Simulation summary

A Zn atom (neighbours O at 1.97, 2.00 and 2.09 Å; H at 1.67 Å; nearest metal Zn at 2.88 Å; 1.67 Å from the defect) at an O vacancy with one H 2.2 Å away (charge -1; as H on metal; the missing O was bonded to 1 In and 3 Zn; the metals nearest to the vacant site are Zn at 1.6 Å, In at 1.9 Å, Zn at 2.1 Å, Zn at 2.2 Å and Zn at 3.2 Å) in amorphous In-Zn-O with In:Zn = 1:3 was studied in HSE06 ΔSCF on r2SCAN geometries (remark: not checked against measurements; a learned potential made the glass; the structure isn't a minimum in HSE06; it may ionize in a larger cell; metals trap two of the electrons, and in HSE06 such forms are almost never as stable as charge +1; without the cell's charged background, about 0.2 eV higher per unit of positive charge), where its Zn 2p core-level shift (CLS) from the mean Zn binding energy in the pristine film equals 0.17 eV. Within LAK ΔSCF on r2SCAN geometries, a Zn atom (neighbours O at 1.94, 1.97, 2.08 and 2.22 Å; H at 1.75 Å; nearest metal Zn at 2.81 Å; 1.75 Å from the defect) at interstitial H (charge -1; as H on metal; nearest metals Zn at 1.8 Å, In at 2.0 Å, In at 2.1 Å, Zn at 2.9 Å and Zn at 2.9 Å) in amorphous In-Zn oxide (In:Zn = 1:2) (remark: not checked against measurements; a learned potential made the glass; usually not the lowest form at this charge; includes a lasting rearrangement of the glass; without the cell's charged background, about 0.2 eV higher per unit of positive charge) is found to have a Zn 2p core-level shift (CLS) from the mean Zn binding energy in the pristine film of 0.00 eV. A Zn atom (neighbours O at 1.93, 1.95, 2.08, 2.20 and 2.39 Å; nearest metal Zn at 2.95 Å; 2.58 Å from the defect) at interstitial H (charge +1; as a hydroxyl; nearest metals Zn at 2.6 Å, Ga at 2.8 Å, In at 2.8 Å, In at 2.8 Å and Ga at 2.9 Å) in amorphous In-Ga-Zn-O (In:Ga:Zn = 2:1:3) was studied in LAK ΔSCF on r2SCAN geometries (remark: not checked against measurements; a learned potential made the glass; includes a lasting rearrangement of the glass; without the cell's charged background, about 0.2 eV higher per unit of positive charge), where its Zn 2p core-level shift (CLS) from the mean Zn binding energy in the pristine film equals 0.02 eV. Within LAK ΔSCF on r2SCAN geometries, the metal atom (of those within 4 Å) whose 1s level changes most at interstitial H (charge +1) in amorphous In-Zn-O with In:Zn = 2:1 (remark: not checked against measurements; a learned potential made the glass; without the cell's charged background, about 0.2 eV higher per unit of positive charge; some sites aren't minima in HSE06; some sites include a lasting rearrangement of the glass) is found to have a ΔEB(Zn 2p) relative to the Zn average in the defect-free film (mean of 14 sites where the atom is Zn) of 0.38 eV, a Zn 2p BE shift vs. the defect-free film's Zn mean (lowest of 14 Zn sites) of -0.04 eV, a Zn 2p core-level binding energy shift relative to the Zn average in the defect-free film (maximum over 14 sites where the atom is Zn) of 0.76 eV, a mean Zn 2p core-level binding-energy shift over the 9 sites bonded to 4 O (relative to the Zn mean in the defect-free film) of 0.41 eV and a mean Zn 2p core-level binding-energy shift over the 4 sites bonded to 5 O (relative to the Zn mean in the defect-free film) of 0.21 eV.